Computed values

formula  space group  case  method  remark  result
Be4Mg2SeTe5  Cm, No. 8  -  mBJ  doubtful  reciprocal of the direction-averaged inverse hole effective mass 0.485 m_0
Y4GaInN6  C2/m, No. 12  -  PBEsol  -  reciprocal of the direction-averaged inverse hole effective mass 0.548 m_0
YAlGeO5  Pbam, No. 55  strained +3.38% in shear between [100] and [001]  PBEsol  doubtful  reciprocal of the direction-averaged inverse hole effective mass 1.290 m_0
BaGa2HfO6  P4/mmm, No. 123  -  PBEsol  -  reciprocal of the direction-averaged inverse hole effective mass 1.154 m_0
C28H14O6  P21/c  at 4 GPa  r2SCAN  -  reciprocal of the direction-averaged inverse hole effective mass 1.797 m_0
Sn4AtI7  Cm  on the lattice of Pb4AtI7  r2SCAN  -  reciprocal of the direction-averaged inverse hole effective mass 1.232 m_0
MgCdZnS3  P63mc  -  BLYP  -  reciprocal of the direction-averaged inverse hole effective mass 0.647 m_0
IrAuS4  P2/m, No. 10  -  PBEsol  -  reciprocal of the direction-averaged inverse hole effective mass 0.511 m_0; VRH shear modulus G 47.41 GPa; E_VRH 114.1 GPa; ν_VRH 0.203; longitudinal acoustic velocity (polycrystalline average) 4.026 km s⁻¹
LiGaC  P63/mmc, No. 194  -  PBEsol  -  reciprocal of the direction-averaged inverse hole effective mass 0.354 m_0; VRH shear modulus G 47.64 GPa; E_VRH 119.1 GPa; single-crystal elastic constant C11 281.3 GPa; single-crystal elastic constant C12 147.5 GPa
Mg2HgZnSe3S  Cm  at 4.5 GPa  GLLB-SC  -  reciprocal of the direction-averaged inverse hole effective mass 0.428 m_0
MgCoGaO4  Imma, No. 74  -  PBEsol  doubtful: the gap is so narrow that the bands may be inverted  reciprocal of the direction-averaged inverse hole effective mass 2.739 m_0
CaK2Se2  P-3m1, No. 164  (10-10) in-plane biaxial strain of +1.6%  PBEsol+D3(BJ)  doubtful  reciprocal of the direction-averaged inverse hole effective mass 2.305 m_0